Simulation summary

When a C atom (in a molecule with no bond to the surface; bonded to H, 2 C and Hf; one of 10 alike) of intact adsorbed HfCp2Cl2 on amorphous SiO2 with 4.1 OH per nm² (coverage 0.69 per nm²) is calculated with HSE06 ΔSCF on r2SCAN+rVV10 geometries (remark: not checked against measurements; one small patch, and a learned potential made the glass; the surface is metastable, as it has a lower form), the core-level C 1s binding-energy shift (relative to C bonded to H, 2 C and Hf in gaseous HfCp2Cl2) is -0.48 eV.